MS0 run on silver gallium selenide (space group P-4m2, no. 115), +1.6% uniaxial strain along [110] finished: strain energy Es = -0.251 meV/atom, σ_uniaxial (tensile > 0) = 0.531 GPa
GGA-PBEsol run on silver indium telluride (space group I-42d, no. 122), -1.6% biaxial strain in the (100) plane finished: strain energy Es = 2.270 meV/atom, average in-plane stress (tensile positive) = -0.694 GPa
MACE-MPA-0+D3(BJ) (machine-learned potential) run on SrNiF6 (space group R-3m, no. 166), -1.5% biaxial strain in the (11-20) plane finished: strain energy Es = 1.817 meV/atom, average in-plane stress (tensile positive) = -1.573 GPa
r²SCAN run on AlBP2 (space group P-4m2), -1% biaxial strain in the (001) plane finished: strain energy Es = 2.286 meV/atom, average in-plane stress (tensile positive) = -2.291 GPa
GGA-PBEsol run on KAgF2 (space group P6_3/mmc, no. 194), -1.5% biaxial strain in the (11-20) plane finished: strain energy Es = 1.353 meV/atom, average in-plane stress (tensile positive) = -0.892 GPa
PBEsol+D3(BJ) run on MgCdSTe (space group P3m1, no. 156), +0.5% uniaxial strain along [0001] finished: strain energy Es = 0.115 meV/atom, σ_uniaxial (tensile > 0) = 0.246 GPa
GGA-PBEsol run on calcite CaCO3 (space group R-3c), +1.5% biaxial strain in the (10-10) plane finished: strain energy Es = 1.554 meV/atom, average in-plane stress (tensile positive) = 1.638 GPa
LAK run on Zr2N2O (space group I4/mmm, no. 139), -0.8% biaxial strain in the (001) plane finished: strain energy Es = 1.686 meV/atom, average in-plane stress (tensile positive) = -1.648 GPa
rigid-ion Morse (force field) run on Zn2SiO4 (space group I-42m), +1% uniaxial strain along [001] finished: strain energy Es = 0.119 meV/atom, σ_uniaxial (tensile > 0) = 0.313 GPa
GGA-PBEsol run on BaZnTe2O7 (space group Ama2), -1% biaxial strain in the (001) plane finished: strain energy Es = 1.727 meV/atom, average in-plane stress (tensile positive) = -1.979 GPa
PET-OMAD-S (machine-learned potential) run on Mg2ScPd2 (space group C2/m, no. 12), -0.8% uniaxial strain along [001] finished: strain energy Es = 0.000 meV/atom, σ_uniaxial (tensile > 0) = 0.010 GPa
rVV10 run on Sn3SeS5 (space group P3m1, no. 156), -0.75% biaxial strain in the (0001) plane finished: strain energy Es = 1.086 meV/atom, average in-plane stress (tensile positive) = -0.974 GPa